DFT results

| Compound | Symmetry | Method | Result |
|---|---|---|---|
| rhombohedral Ga2(SeO4)3 | R-3 | r²SCAN | electrons per atom (filled shells, O 2p) 4.8; band centre from the valence band top (filled shells, O 2p) -2.15 eV |
| monoclinic La3Pt2Cu4 | C2/m | r²SCAN | electrons per atom (filled shells, Cu 3d) 9.7; band centre from the Fermi level (filled shells, Cu 3d) -3.03 eV |
| rhombohedral Y2MgCo9 | R3m | r²SCAN | electrons per atom (filled shells, Y 4d) 2.5; band centre from the Fermi level (filled shells, Y 4d) -2.70 eV; electrons per atom (filled shells, Co 3d) 7.8; band centre from the Fermi level (filled shells, Co 3d) -2.70 eV |
| tetragonal CuAu6Zn2 | P42/mnm | r²SCAN | electrons per atom (filled shells, Cu 3d) 9.8; band centre from the Fermi level (filled shells, Cu 3d) -2.57 eV; electrons per atom (filled shells, Au 5d) 9.8; band centre from the Fermi level (filled shells, Au 5d) -4.71 eV; electrons per atom (filled shells, Zn 3d) 10; band centre from the Fermi level (filled shells, Zn 3d) -7.74 eV |
| rhombohedral TbZnPO | R-3m | r²SCAN | electrons per atom (filled shells, O 2p) 4.9; band centre from the valence band top (filled shells, O 2p) -4.47 eV |
| monoclinic YVSbO6 | Cc | r²SCAN+U | electrons per atom (filled shells, Sb 5p) 1.0; band centre from the valence band top (filled shells, Sb 5p) -5.69 eV; electrons per atom (filled shells, O 2p) 5.0; band centre from the valence band top (filled shells, O 2p) -3.45 eV |
| Ti2Co2Sn | Cmmm | r²SCAN | electrons per atom (filled shells, Sn 5p) 3.1; band centre from the Fermi level (filled shells, Sn 5p) -3.33 eV |
| tetragonal Sc3CrPd12 | P4/mmm | r²SCAN | electrons per atom (filled shells, Sc 3d) 1.7; band centre from the Fermi level (filled shells, Sc 3d) -2.67 eV; electrons per atom (filled shells, Cr 3d) 4.8; band centre from the Fermi level (filled shells, Cr 3d) -1.77 eV; electrons per atom (filled shells, Pd 4d) 9.3; band centre from the Fermi level (filled shells, Pd 4d) -2.77 eV |
| La2OS2 | Pnma | r²SCAN | electrons per atom (filled shells, S 3p) 4.7; band centre from the valence band top (filled shells, S 3p) -1.36 eV |
| tetragonal Pd5InAs | P4/mmm | r²SCAN | electrons per atom (filled shells, Pd 4d) 9.3; band centre from the Fermi level (filled shells, Pd 4d) -3.09 eV; electrons per atom (filled shells, In 5s) 1.2; band centre from the Fermi level (filled shells, In 5s) -6.16 eV; electrons per atom (filled shells, In 5p) 1.9; band centre from the Fermi level (filled shells, In 5p) -3.81 eV |
| monoclinic Ga2Te2S | Cc | r²SCAN+rVV10 | electrons per atom (filled shells, Ga 4s) 1.1; band centre from the valence band top (filled shells, Ga 4s) -7.01 eV; electrons per atom (filled shells, Ga 4p) 1.8; electrons per atom (filled shells, Te 5s) 1.7; band centre from the valence band top (filled shells, Te 5s) -10.77 eV; electrons per atom (filled shells, Te 5p) 4.2 |
| monoclinic Zr4MnNiP2 | Pm | r²SCAN | electrons per atom (filled shells, P 3p) 3.8; band centre from the Fermi level (filled shells, P 3p) -4.25 eV |
| trigonal CdNiRhF6 | P-31c | r²SCAN+U | electrons per atom (filled shells, Cd 4d) 10; band centre from the valence band top (filled shells, Cd 4d) -8.04 eV; electrons per atom (filled shells, Ni 3d) 8.1; band centre from the valence band top (filled shells, Ni 3d) -4.09 eV; electrons per atom (filled shells, Rh 4d) 7.5; band centre from the valence band top (filled shells, Rh 4d) -1.38 eV |
| tetragonal Ba5Ag3 | I4/mcm | r²SCAN | electrons per atom (filled shells, Ba 5p) 6.0; band centre from the Fermi level (filled shells, Ba 5p) -14.66 eV; electrons per atom (filled shells, Ag 4d) 9.9; band centre from the Fermi level (filled shells, Ag 4d) -4.85 eV |
| orthorhombic Au2Al | Pnma | r²SCAN | electrons per atom (filled shells, Au 5d) 9.6; band centre from the Fermi level (filled shells, Au 5d) -5.57 eV; electrons per atom (filled shells, Al 3p) 2.5; band centre from the Fermi level (filled shells, Al 3p) -4.80 eV |
| hexagonal Y3Sc3CuTe2 | P-62m | r²SCAN | electrons per atom (filled shells, Y 4d) 2.4; band centre from the Fermi level (filled shells, Y 4d) -1.81 eV; electrons per atom (filled shells, Sc 3d) 1.8; band centre from the Fermi level (filled shells, Sc 3d) -1.11 eV; electrons per atom (filled shells, Cu 3d) 9.6; band centre from the Fermi level (filled shells, Cu 3d) -3.45 eV |
| hexagonal Sr2NiZn2As3 | P63/mmc | r²SCAN | electrons per atom (filled shells, Ni 3d) 9.0; band centre from the Fermi level (filled shells, Ni 3d) -1.25 eV; electrons per atom (filled shells, Zn 3d) 10; band centre from the Fermi level (filled shells, Zn 3d) -7.16 eV; electrons per atom (filled shells, As 4s) 1.8; band centre from the Fermi level (filled shells, As 4s) -10.83 eV |
| orthorhombic ZrTi12Sn3 | Pmmm | r²SCAN | electrons per atom (filled shells, Sn 5p) 3.4; band centre from the Fermi level (filled shells, Sn 5p) -3.08 eV |
| Al2SbP | P-4m2 | r²SCAN+rVV10 | electrons per atom (filled shells, Al 3p) 1.8; electrons per atom (filled shells, Sb 5s) 1.4; band centre from the valence band top (filled shells, Sb 5s) -9.34 eV; electrons per atom (filled shells, Sb 5p) 3.7; band centre from the valence band top (filled shells, Sb 5p) -2.43 eV; electrons per atom (filled shells, P 3p) 3.9 |
| tetragonal MgTi | P4/nmm | r²SCAN | electrons per atom (filled shells, Ti 3d) 3.0; band centre from the Fermi level (filled shells, Ti 3d) -1.41 eV |
| orthorhombic Hf2ZnGa | Amm2 | r²SCAN | electrons per atom (filled shells, Hf 5d) 3.2; band centre from the Fermi level (filled shells, Hf 5d) -1.74 eV; electrons per atom (filled shells, Zn 3d) 9.9; band centre from the Fermi level (filled shells, Zn 3d) -7.40 eV; electrons per atom (filled shells, Ga 4s) 1.2; band centre from the Fermi level (filled shells, Ga 4s) -6.99 eV |
| monoclinic Sr4RhAg | C2/c | r²SCAN | electrons per atom (filled shells, Rh 4d) 9.0; band centre from the Fermi level (filled shells, Rh 4d) -1.75 eV; electrons per atom (filled shells, Ag 4d) 9.9; band centre from the Fermi level (filled shells, Ag 4d) -4.98 eV |
| trigonal RbAgPuCl6 | P-31c | r²SCAN+U | electrons per atom (filled shells, Rb 4p) 6.0; band centre from the valence band top (filled shells, Rb 4p) -9.53 eV; electrons per atom (filled shells, Ag 4d) 9.9; band centre from the valence band top (filled shells, Ag 4d) -1.46 eV; electrons per atom (filled shells, Pu 6d) 2.2; electrons per atom (filled shells, Pu 5f) 4.8 |
| hexagonal Sr10Bi3Sb3 | P-62m | r²SCAN+rVV10 | electrons per atom (filled shells, Bi 6s) 1.8; band centre from the Fermi level (filled shells, Bi 6s) -10.82 eV; electrons per atom (filled shells, Bi 6p) 4.9; band centre from the Fermi level (filled shells, Bi 6p) -2.24 eV; electrons per atom (filled shells, Sb 5s) 1.8; band centre from the Fermi level (filled shells, Sb 5s) -9.18 eV |
| cubic PdAu7 | Fm-3m | r²SCAN | electrons per atom (filled shells, Pd 4d) 9.5; band centre from the Fermi level (filled shells, Pd 4d) -2.07 eV; electrons per atom (filled shells, Au 5d) 9.8; band centre from the Fermi level (filled shells, Au 5d) -4.16 eV |
| monoclinic Ba2MgGa2 | C2/m | r²SCAN | electrons per atom (filled shells, Ba 5p) 6.0; band centre from the Fermi level (filled shells, Ba 5p) -14.07 eV; electrons per atom (filled shells, Ga 4s) 1.5; band centre from the Fermi level (filled shells, Ga 4s) -5.90 eV; electrons per atom (filled shells, Ga 4p) 3.1; band centre from the Fermi level (filled shells, Ga 4p) -1.46 eV |
| orthorhombic ErMnSn2 | Pbam | r²SCAN | electrons per atom (filled shells, Er 5d) 2.3; band centre from the Fermi level (filled shells, Er 5d) -2.36 eV; electrons per atom (filled shells, Mn 3d) 5.6; band centre from the Fermi level (filled shells, Mn 3d) -3.20 eV; electrons per atom (filled shells, Sn 5s) 1.4; band centre from the Fermi level (filled shells, Sn 5s) -7.58 eV |
| La2FeRuSi2 | P-4m2 | r²SCAN | electrons per atom (filled shells, La 5d) 2.3; band centre from the Fermi level (filled shells, La 5d) -2.01 eV; electrons per atom (filled shells, La 4f) 0.2; band centre from the Fermi level (filled shells, La 4f) -1.70 eV; electrons per atom (filled shells, Fe 3d) 7.0; band centre from the Fermi level (filled shells, Fe 3d) -1.59 eV |
| hexagonal Hf2Mn3Ga | P63/mmc | r²SCAN | electrons per atom (filled shells, Ga 4p) 2.9; band centre from the Fermi level (filled shells, Ga 4p) -2.95 eV |
| monoclinic Cs2LiAcBr6 | P21/c | r²SCAN+rVV10 | electrons per atom (filled shells, Cs 5p) 6.0; band centre from the valence band top (filled shells, Cs 5p) -6.46 eV; electrons per atom (filled shells, Ac 6d) 1.7; electrons per atom (filled shells, Ac 5f) 0.5; band centre from the valence band top (filled shells, Ac 5f) -0.66 eV; electrons per atom (filled shells, Br 4p) 5.5 |
| orthorhombic CaBi2NbO8 | Cmmm | r²SCAN | electrons per atom (filled shells, Bi 6s) 1.2; band centre from the Fermi level (filled shells, Bi 6s) -9.76 eV; electrons per atom (filled shells, Bi 6p) 1.1; band centre from the Fermi level (filled shells, Bi 6p) -5.31 eV; electrons per atom (filled shells, Nb 4d) 2.5; band centre from the Fermi level (filled shells, Nb 4d) -4.74 eV |
| PuBO3 | P21/m | r²SCAN+U | electrons per atom (filled shells, O 2p) 4.8; band centre from the valence band top (filled shells, O 2p) -4.98 eV |